hybrid DFT (HSE06) gives an Al vacancy near the interface of Al2O3 on Al0.25Ga0.75N(0001) (3.4 Å into the Al0.25Ga0.75N from interface 1, the Ga face, (0001), of Al0.25Ga0.75N against Al2O3, at a site bonded to 4 N) (remark: one site in one model; a metastable level; the defect moves or rebonds away from this site; this method missed its lab check) a (+3/+2) charge transition level above the VBM of Al₀.₂₅Ga₀.₇₅N of 0.90 eV, an E_CBM(Al₀.₂₅Ga₀.₇₅N) − ε(+3/+2) of 2.81 eV, a trap energy E_T − E_V for the +3/+2 transition, with respect to the a-Al₂O₃ valence band of 1.12 eV and an E_C − E_t (+3/+2, a-Al₂O₃) of 4.32 eV.